Calculated properties

We ran DFT (LDA) on a neutral Ge-on-Zr antisite (site 1 of 2) in La2Zr2GeO9 in C2/m (28-atom cell, from the pure elements) (remark: doubtful: it includes the strain energy of another functional's geometry) and found that its formation energy is 5.34 eV.
We ran r²SCAN+SOC on the (110) surface of Ru2GeSi in Fm-3m (6.3 Å film) and found that its surface formation energy is 1.51 J/m².
We ran DFT-HSE06 on the CrBr2 (001) surface in P42/mnm (3.7 Å thick) (remark: doubtful: it includes the strain energy of another functional's geometry) and found that its surface formation energy is 0.20 J/m².
When the NiCoRu (100) surface in C2/m (5.2 Å thick) is calculated with SOGGA, the magnetic moment is 0.54 μ_B/atom.
We ran DFT-r2SCAN on LiSb3O4Cl2 in Amm2 and found that its ΔEf is -1.49 eV/atom.
We ran DFT-r2SCAN on S-site Bi (site 1 of 2) in Sc2S3 in Fddd (sublattice concentration 1/24) and found that its calculated largest energy gap near the Fermi level is 0.326 eV and its calculated HOMO-LUMO gap is 0.000 eV. In experiments on undoped Sc2S3 (Fddd), the band gap is 2.8 eV.
We ran DFT-HSE06 on a (001) surface slab of CuBaSe2 (about 9 Å thick, orientation given in the ordered crystal's axes, with tellurium in place of the outermost selenium) and found that its average DOS within approximately ±0.2 eV of the Fermi level is 0.253 states/eV per atom.
When BiAgAuSe3 in P21/m is calculated with r²SCAN+rVV10, the average DOS within approximately ±0.4 eV of the Fermi level is 0.396 states/eV per atom.
When the ordered Mg0.4Cd0.6Se0.2Te0.8 (11-20) surface in R3m (9.0 Å thick) is calculated with DFT (LDA), the conduction band minimum below the vacuum level is 4.04 eV.
When ZnKP in P63/mmc is calculated with DFT-HSE06, the calculated lowest direct band-gap energy E_dir is 1.617 eV.
We ran DFT-PBEsol on ordered Cu2Si0.5Ge0.5S3 in P1 and found that its reciprocal of the direction-averaged inverse hole effective mass is 0.366 m_0 and its formation energy referenced to the Cc phases of Cu2SiS3 and Cu2GeS3 is 0.581 meV per atom.
We ran DFT-PBEsol on Pd2Co12RhCu in Imm2 and found that its ΔEf is 0.05 eV/atom.
When the Ni6Y2B (111) surface in Fm-3m (13.4 Å thick) is calculated with DFT-HSE06, the work function φ is 3.76 eV.
When BaSr2Ca4 in P3m1 is calculated with PET-MAD-S 1.6 (machine-learned potential), the bulk modulus is 13 GPa.
When FeSrN2 in P21/c is calculated with DFT-r2SCAN, the average DOS within approximately ±0.4 eV of the Fermi level is 0.561 states/eV per atom.
When NiFeMn2 in Cm is calculated with MEAM (force field), the atomic volume is 11.9 Å^3/atom.
We ran TASK on the (10-10) surface of Ca2Pd3Sb in P63/mmc (9.7 Å film) and found that its work function φ is 2.40 eV.
We ran HISS on a neutral Cu-on-Si antisite (3-fold site) in Ca2LaCu4Si4 in Immm (33-atom cell) and found that its average DOS within approximately ±0.4 eV of the Fermi level is 0.315 states/eV per atom.
We ran DFT-r2SCAN on a neutral native Nb interstitial in ReMo2NbS8 in Imm2 (24-atom host supercell) and found that its calculated HOMO-LUMO gap is 0.000 eV.
We ran DFT-PBEsol on C-site Al in rhombohedral BaCN2 (sublattice concentration 1/12) and found that its total spin moment per cell is 0.995 μ_B and its maximum spin magnetic moment on a single atom is 0.161 μ_B.
When the (110) surface of RuIr3 in P4/mmm (9.5 Å film) is calculated with mBEEF, the work function φ is 5.55 eV.
When Sn3Ti2S4Se6 in Cm is calculated with rev-vdW-DF2 (remark: doubtful: the gap is so narrow that the bands may be inverted), the reciprocal of the direction-averaged inverse hole effective mass is 0.355 m_0.
We ran DFT-PBEsol on the Ni5Pt4 (110) surface in C2/m (13.3 Å thick) and found that its magnetic moment is 0.57 μ_B/atom.
When the GaZn2Sc3 (11-20) surface in P-3m1 (9.3 Å thick) is calculated with DFT-PBEsol, the work function φ is 3.90 eV.